Simulation summary

Within r2SCAN meta-GGA, Mn3MoO6 (space group R3) is found to have a ρ_calc of 5.36 g/cc and a cohesive energy (E_coh) of 5.28 eV atom⁻¹. Cu3HgMnAsO6 (space group #5) was studied in r²SCAN+U, where its ρ_calc equals 6.66 g/cc. Cs2Hg2S3 (space group #38) was studied in r2SCAN meta-GGA, where its ρ_calc equals 4.52 g/cc, its energy above the convex hull of competing phases equals 46 meV atom⁻¹ and its cohesive energy (E_coh) equals 2.39 eV atom⁻¹. Ga2IrO6 (space group #18) was studied in r2SCAN meta-GGA, where its ρ_calc equals 7.75 g/cc and its cohesive energy (E_coh) equals 4.69 eV atom⁻¹. Within r²SCAN+rVV10, MoSn3As6 (space group #12) is found to have a ρ_calc of 6.77 g/cc, an energy above the convex hull of competing phases of 83 meV atom⁻¹, a cohesive energy (E_coh) of 3.54 eV atom⁻¹ and a DOS(E_F) of 0.35 per eV per atom. Ag12PdAu3Te6Cl2 (space group #155) was studied in r²SCAN+rVV10, where its ρ_calc equals 8.76 g/cc, its cohesive energy (E_coh) equals 3.08 eV atom⁻¹ and its DOS(E_F) equals 0.146 per eV per atom. Within r²SCAN+U, NiWSiO6 (space group #3) is found to have a ρ_calc of 5.72 g/cc and an energy above the convex hull of competing phases of 35 meV atom⁻¹. Within r²SCAN+rVV10, NbPd3Te3 (space group #11) is found to have a ρ_calc of 8.73 g/cc, an energy above the convex hull of competing phases of 39 meV atom⁻¹, a cohesive energy (E_coh) of 4.37 eV atom⁻¹ and a DOS(E_F) of 0.42 per eV per atom.